Calculated properties

According to r²SCAN, ZnGa2S4 (zinc thiogallate) [Fd-3m] has a net magnetic moment μ of 0.00 μB per atom.
At the HSE06+D3 level, Cu2NiWS5 [Ibam] shows a net magnetic moment μ of 0.00 μB per atom.
According to r²SCAN, Sn4C [Pmma] has a net magnetic moment μ of 0.00 μB per atom.
At the r2SCAN+U level, Sc2GaTiO6 [R-3] shows a net magnetic moment μ of 0.00 μB per atom.